Computed values

compound  case  theory  remark  result
the gas-phase reaction Si(NHEt)(NMe2)3 → SiH(NMe2)3 + HN=CHMe  -  ωB97M-V//PBE0-D3(BJ)  not checked against measurements  one-step activation enthalpy at 298 K 319.7 kJ mol⁻¹; Gibbs free energy of activation at 298 K and 1 bar (one step) 324 kJ mol⁻¹; Gibbs free energy of activation at 500 K and 1 bar (one step) 326 kJ mol⁻¹; Gibbs free energy of activation at 700 K and 1 bar (one step) 328 kJ mol⁻¹
TiF4 + SiCl4 → TiClF3 + SiCl3F (gas-phase ligand exchange)  -  PW6B95-D3(BJ)//ωB97X-D3(BJ)  not checked against measurements  enthalpy of activation at 298 K (singlet pathway, from separated reactants) 72.3 kJ mol⁻¹
the gas-phase reaction Cu(NEtMe) → CuH + MeN=CHMe  -  r2SCAN-D4//PBE0-D3(BJ)  not checked against measurements  one-step activation enthalpy at 298 K 134.3 kJ mol⁻¹
the gas-phase addition MoO2Cl2 + H2O → MoO(OH)2Cl2  -  PW6B95-D3(BJ)//ωB97X-D3(BJ)  not checked against measurements  enthalpy of activation at 298 K (singlet pathway, from separated reactants) 73.9 kJ mol⁻¹
gas-phase reaction HfCpCl3 + Si(OH)(CH3)(OSiH3)2 → Hf(OSi(CH3)(OSiH3)2)CpCl2 + HCl  second reactant: a molecular model of a silanol beside a methyl; surface modeled: a low-k organosilicate  PBE0-D3(BJ)//ωB97X-D3(BJ)  not checked against measurements; the saddle lies below the separated products  enthalpy of activation at 298 K (singlet pathway, from separated reactants) -12.2 kJ mol⁻¹
gas-phase reaction SiCl(CH3)3 + HCOOH → Si(CH3)3(OCHO) + HCl  -  CCSD(T)//ωB97X-D3(BJ)  the same calculation in ωB97M-V missed its lab check on activation energies  enthalpy of activation at 298 K (singlet pathway, from separated reactants) 100.1 kJ mol⁻¹
the gas-phase reaction AlH3 → AlH + H2  -  optB88-vdW//PBE0-D3(BJ)  the same calculation in ωB97M-V missed its lab check on main-group barriers  ΔH‡(298 K), single step 237.0 kJ mol⁻¹
gas-phase reaction BH2N(CH3)2 → BN(CH3)2 + H2  -  RPBE//PBE0-D3(BJ)  the same calculation in ωB97M-V missed its lab check on main-group barriers  ΔH‡(298 K), single step 352.5 kJ mol⁻¹
gas-phase reaction AlH2(MeCp) → AlH + MeCpH  MeCpH: 1-methylcyclopentadiene  RPBE//PBE0-D3(BJ)  the same calculation in ωB97M-V missed its lab check on main-group barriers; a bond opens before this saddle, over an unknown barrier  ΔH‡(298 K), single step 184.4 kJ mol⁻¹
gas-phase protolysis Ni(CH2CHCH2)Cp + CH3OH → Ni(CH2CHCH2)(CH3O) + CpH  -  r2SCAN-D4//ωB97X-D3(BJ)  the same calculation in ωB97M-V missed its lab check on activation energies; the saddle lies below the separated products  enthalpy of activation at 298 K (singlet pathway, from separated reactants) 66.3 kJ mol⁻¹
gas-phase reaction HfI4 + N2H4 → Hf(NH2NH)I3 + HI  -  r2SCAN-D4//ωB97X-D3(BJ)  the same calculation in ωB97M-V missed its lab check on activation energies; the saddle lies below the separated products  enthalpy of activation at 298 K (singlet pathway, from separated reactants) -24.7 kJ mol⁻¹
gas-phase reaction SiH2(NMe2)2 + H2O → SiH2(NMe2)(OH) + HNMe2  -  ωB97M(2)//PBE0-D3(BJ)  not checked against measurements; the barrier from the reactants' complex may be much higher  Δ‡H (one step, 298 K, from separated reactants) 63.5 kJ mol⁻¹